Simulation summary

quartz (SiO2) (P3_221), germanium replacing silicon adjacent to a native oxygen interstitial, charge 0, C1 symmetry, local vibrational mode: the only one, an asymmetric O-O-Si stretch, in a phonon gap
functional: DFT (r2SCAN)
remark: its lab check passed, but had no case like this
harmonic frequency: 975 1/cm
harmonic frequency ω with the defect oxygen atom labeled as ¹⁸O instead of ¹⁶O: 948 1/cm
harmonic vibrational frequency with one ¹⁶O atom 1.48 Å from the defect's O replaced by ¹⁸O: 958 1/cm

2×1-reconstructed (100) face of silicon with one hydrogen atom chemisorbed on every dimer atom, band of the rock of CH3 bonded to N (mixed with the rock of CH3 bonded to C; the lower in wavenumber of 2 such; 2 modes per cell) at the reacting site after the step Si-H* + Hf(NEtMe)4 → Si-NEtMe* + HfH(NEtMe)3, 1.2 nm² cell
functional: DFT (PBEsol)
remark: the product may have lower forms
mean harmonic wavenumber weighted by IR intensity: 1076 1/cm

monoclinic HfO2 (P2_1/c), nitrogen interstitial adjacent to the nitrogen interstitial, charge +2, at a 3-fold site of O, C1 symmetry, local vibrational mode: the highest of 4, shared by the defect's N and N
functional: HSE06 at r²SCAN's lattice
remark: its lab check passed, but had no case like this
harmonic frequency: 1777 1/cm

theta-Al2O3, hydrogen interstitial adjacent to the hydrogen interstitial, charge 0, Cs symmetry, local vibrational mode: the highest of 5, mainly a stretch of H-H
functional: HSE06 at r²SCAN's lattice
harmonic frequency: 4428 1/cm

pristine Cu(111) slab, band of the antisymmetric Hf-Cl stretch of Cl bonded to Hf (2 modes per cell) at the reacting site after the step HfCl4 → HfCl3* + Cl*, 0.9 nm² cell
functional: r²SCAN+rVV10
remark: such values missed their lab check in r2SCAN+rVV10; the product may have lower forms
mean harmonic wavenumber weighted by IR intensity: 366 1/cm

AlN(10-10) passivated with one NH2 group on every outermost Al and one H atom on every outermost N, band of the symmetric N-H stretch of weakly hydrogen-bonded NH2 bonded to Al and Hf (one mode per cell) at the reacting site after the step N-H* + Hf(NMe2)4 → N-Hf(NMe2)3* + HNMe2, 0.9 nm² cell
functional: rev-vdW-DF2
remark: the product may have lower forms
harmonic vibrational frequency: 3252 1/cm

Ge(100)-(2×1), with one OH and one H on each dimer, and every OH on the same side of the row, band of the Mo-O stretch of O bonded to Ge and Mo (mixed with the Ge-O stretch of O bonded to Ge and Mo; one mode per cell) at the reacting site after the step O-H* + MoO2Cl2 → O-MoO2Cl* + HCl, 1.3 nm² cell
functional: rev-vdW-DF2
remark: the product may have lower forms
harmonic vibrational frequency: 736 1/cm

β-Si3N4(0001) with 6.0 NH2/nm² and 6.0 NH/nm², band of the Si-N stretch of NH bonded to Hf and Si (2 modes per cell) at the reacting site after the step N-H* + Hf(NEtMe)4 → N-Hf(NEtMe)3* + HNEtMe, 1.5 nm² cell
functional: r²SCAN+rVV10
remark: such values missed their lab check in r2SCAN+rVV10; the product may have lower forms
mean harmonic wavenumber weighted by IR intensity: 884 1/cm